Simulation summary

1. CAl₄Br₆O [R3m, no. 160], at the lattice parameters of CAl₄Cl₆O: rVV10 hole mass (harmonic mean over directions) 1.168 m_e
2. HgAu₂SiSeTe₃ [P1, no. 1]: DFT (r2SCAN) hole mass (harmonic mean over directions) 0.441 m_e
3. Ge2SeTe [Pmn21]: rev-vdW-DF2 (remark: doubtful: the gap is so narrow that the bands may be inverted) hole mass (harmonic mean over directions) 0.237 m_e
4. LaNaRb₂F₆ [I4/m, no. 87]: DFT (r2SCAN) (remark: doubtful) hole mass (harmonic mean over directions) 7.961 m_e
5. TaKO₂ [R3m, no. 160]: DFT (PBEsol) hole mass (harmonic mean over directions) 0.500 m_e, shear modulus (Hill average) 95.48 GPa, Young's modulus (Hill average) 238.1 GPa, elastic constant C11 349.5 GPa, elastic constant C12 100.5 GPa
6. GaAl₃Sr₂Se₈ [Pm, no. 6], at the lattice parameters of Ba₂Al₃GaSe₈: N12 hole mass (harmonic mean over directions) 0.756 m_e
7. SnTl₂F₂Cl₄ [C2/m, no. 12], biaxial ε_∥ = +1%, (001) plane: vdW-DF-cx hole mass (harmonic mean over directions) 0.763 m_e
8. SiH8 [I-4m2], at 1 GPa: GLLB-SC hole mass (harmonic mean over directions) 2.809 m_e
9. SnPb₄Se₃Te₂ [I4mm, no. 107]: MS2 hole mass (harmonic mean over directions) 0.212 m_e
10. Cd₆Pb₂Se₄Te₃S [Fmm2, no. 42]: DFT (PBEsol) (remark: doubtful) hole mass (harmonic mean over directions) 1.045 m_e
11. C₇H₃F₂N [P2₁/m, no. 11], under 1.5 GPa: r2SCAN+D3(BJ)-ATM (remark: doubtful) hole mass (harmonic mean over directions) 2.621 m_e
12. Nb₂LiNaTe₄ [P3̄m1, no. 164]: mBEEF hole mass (harmonic mean over directions) 0.886 m_e
13. Ca₂Sr₂SiGe [Imma, no. 74]: DFT (r2SCAN) hole mass (harmonic mean over directions) 0.420 m_e
14. CdZnTe₂ [P4̄m2, no. 115], ε_[110] = -1.5%, uniaxial: r2SCAN-L hole mass (harmonic mean over directions) 0.235 m_e
15. C₈H₁₄O₄ [P1, no. 1]: r2SCAN+D3(BJ) (remark: doubtful) hole mass (harmonic mean over directions) 3.893 m_e
16. Al₃In₄Sb₇ [R3m, no. 160], ordered R3m structure with 29% unlike-atom pairs: DFT (r2SCAN) hole mass (harmonic mean over directions) 0.117 m_e
17. Al₃In₄P₅As₂ [R3m, no. 160]: DFT (PBEsol) hole mass (harmonic mean over directions) 0.232 m_e
18. C10H4N2S2 [P-1], +1% biaxial strain in the (010) plane: r2SCAN+D3(BJ) hole mass (harmonic mean over directions) 1.814 m_e, energy relative to the unstrained cell 0.128 meV/atom, mean in-plane stress, positive in tension 0.189 GPa
19. K₂CaSe₂ [P3̄m1, no. 164], biaxial ε_∥ = +0.8%, (101̄0) plane: DFT (r2SCAN) (remark: doubtful) hole mass (harmonic mean over directions) 2.554 m_e
20. Lu4ZrSn3O14 [R-3m]: DFT (r2SCAN) hole mass (harmonic mean over directions) 1.106 m_e
21. Li₁₄P₂N₆O₃ [P3̄, no. 147], biaxial ε_∥ = -1.2%, (0001) plane: TPSS hole mass (harmonic mean over directions) 2.223 m_e
22. C₁₀H₁₀O₂S₂ [C2/c, no. 15], biaxial ε_∥ = -0.75%, (010) plane: r2SCAN+D3(BJ) (remark: doubtful) hole mass (harmonic mean over directions) 3.587 m_e
23. Cs2SiH6 [Fm-3m], -2% uniaxial strain along [001]: GAM (remark: doubtful) hole mass (harmonic mean over directions) 1.913 m_e
24. TiTl₂BeTe₄ [Fmm2, no. 42]: DFT (r2SCAN) hole mass (harmonic mean over directions) 0.579 m_e
25. C₈H₂Cl₄O₄ [C2/m, no. 12], under 6 GPa: BEEF-vdW hole mass (harmonic mean over directions) 3.354 m_e
26. Sn₂TiS₄Se₂ [C2/m, no. 12]: r2SCAN+rVV10 (remark: doubtful: the gap is so narrow that the bands may be inverted) hole mass (harmonic mean over directions) 0.404 m_e
27. ScNaSSe [R3m, no. 160]: PBEsol+SOC hole mass (harmonic mean over directions) 0.407 m_e
28. germanium carbide [R3m, no. 160], at the lattice parameters of SiC: DFT (r2SCAN) hole mass (harmonic mean over directions) 0.431 m_e
29. LaBiAl2O6 [Imm2]: DFT (r2SCAN) hole mass (harmonic mean over directions) 1.401 m_e
30. 1:2 ordered perovskite barium magnesium tantalate, under 9 GPa: hybrid DFT (HSE06) (remark: doubtful) hole mass (harmonic mean over directions) 1.195 m_e
31. CH3N3O2Se [P-1], on the lattice of CH3N3O2S: r2SCAN+D3(BJ) (remark: doubtful) hole mass (harmonic mean over directions) 3.452 m_e
32. Bi2GaSbTe6 [Cm]: hybrid DFT (HSE06) hole mass (harmonic mean over directions) 0.204 m_e